Simulation summary

r²SCAN+rVV10 run on bare GaAs(110), etch step *Ga + *AsH2 + HF(g) → *Ga-F + AsH3(g) (HF turning AsH2 into AsH3; once the site has reacted with 2 HF), 1.35 nm² cell finished: length of the new Ga-F bond in the product = 1.81 Å